Simulation summary

According to r²SCAN, PtYCa2Sr in P4/mmm, no. 123 has a DOS near E_F (about ±0.4 eV) of 0.777 states/eV per atom.
According to HISS, In replacing Al (8-fold site) in Al4RhIr2Ti in R-3m, no. 166 (sublattice concentration 1/16) (remark: not the ground state; doubtful: the cells may be in different spin or electronic states, so their differences needn't come from the stated change) has a DOS near E_F (about ±0.4 eV) of 0.139 states/eV per atom, a spin polarisation near the Fermi level of 14.82 %, a total spin magnetic moment of the cell of 7.625 μ_B and a max. atomic spin moment m_s of 1.434 μ_B.